## CrSiO2 (P2/c)
r2SCAN+U results
average Bader charge of Cr: 1.80 e
average Bader charge of Si: 0.95 e
average Bader charge of O: -1.38 e

## CaMgAgSn2 (I-4m2)
r²SCAN results
average Bader charge of Ca: 1.43 e
average Bader charge of Mg: 1.52 e
average Bader charge of Ag: -0.57 e
average Bader charge of Sn: -1.19 e

## HfZr3N (Cm)
r²SCAN results
average Bader charge of Hf: -0.40 e
average Bader charge of Zr: 0.78 e
average Bader charge of N: -1.93 e

## Y4CoCr3O12 (P-1)
r2SCAN+U results
average Bader charge of Y: 2.24 e
average Bader charge of Co: 1.53 e
average Bader charge of Cr: 1.85 e
average Bader charge of O: -1.34 e

## BaSrIn4 (Imm2)
r²SCAN results
average Bader charge of Ba: 1.15 e
average Bader charge of Sr: 1.34 e
average Bader charge of In: -0.62 e

## InGa4Sb5 (R3m)
r2SCAN+rVV10 results
average Bader charge of In: 0.50 e
average Bader charge of Ga: 0.38 e
average Bader charge of Sb: -0.40 e

## Th3Ni3Sn4 (I-43d)
r²SCAN results
average Bader charge of Th: 1.61 e
average Bader charge of Ni: -0.89 e
average Bader charge of Sn: -0.54 e

## La2Y3N4 (C2/m)
r²SCAN results
average Bader charge of La: 1.25 e
average Bader charge of Y: 1.73 e
average Bader charge of N: -1.93 e

## La2LuSe3 (P-3m1)
r2SCAN+rVV10 results
average Bader charge of La: 1.46 e
average Bader charge of Lu: 1.74 e
average Bader charge of Se: -1.56 e

## CaSb2O4 (C2/m)
r2SCAN+rVV10 results
average Bader charge of Ca: 1.63 e
average Bader charge of Sb: 1.88 e
average Bader charge of O: -1.35 e

## FeAlTeO6 (P-31c)
r2SCAN+U results
average Bader charge of Fe: 2.03 e
average Bader charge of Al: 2.59 e
average Bader charge of Te: 3.46 e
average Bader charge of O: -1.35 e

## Y3Co2 (Pnnm)
r²SCAN results
average Bader charge of Y: 1.19 e
average Bader charge of Co: -1.79 e